DFT results

transition-state theory on RPBE//r2SCAN+rVV10 run on Si(110) with H termination away from the reaction site, reaction PH2C(CH3)3(g) → PHC(CH3)3* + H* (dissociative adsorption) at two bonded surface atoms (bare Si and bare Si), 1.25 nm² cell (remark: r2SCAN+rVV10 missed its lab check on barriers) finished: log10[k(400 °C)/s⁻¹], starting from the adsorbed state = 9.2, log10[k(600 °C)/s⁻¹], starting from the adsorbed state = 10.1, log10[k(800 °C)/s⁻¹], starting from the adsorbed state = 10.7, log10[k(1000 °C)/s⁻¹], starting from the adsorbed state = 11.1
transition-state theory on HSE06-D3(BJ)//r2SCAN+rVV10 with a ωB97M-V cluster correction run on (101)-oriented alpha-cristobalite SiO2 with a silanol number of 4.9 OH/nm2 (all single silanols), reaction O-H* + SiH3(NMe2) → O-SiH3* + HNMe2 (first ligand exchange), 1.63 nm² cell (remark: r2SCAN+rVV10 missed its lab check on barriers) finished: base-10 log of the elementary-step rate constant, in s⁻¹, from the adsorbed initial state at 300 °C = 8.0, base-10 log of the elementary-step rate constant, in s⁻¹, from the adsorbed initial state at 400 °C = 8.5
transition-state theory on HSE06-D3(BJ)//r2SCAN+rVV10 run on clean Si(001)-2×1, reaction Ge (second layer) + Si (top layer) → Ge (top layer) + Si (second layer) (direct exchange between the top two layers; the two bonded atoms swap places directly, with no adatom or vacancy to help), 2.36 nm² cell (remark: not checked against measurements; a bare dimer is flat rather than buckled in some state) finished: log10(k/s⁻¹) at 400 °C = 0.6, log10(k/s⁻¹) at 600 °C = 3.6, log10(k/s⁻¹) at 800 °C = 5.4, log10(k/s⁻¹) at 1000 °C = 6.6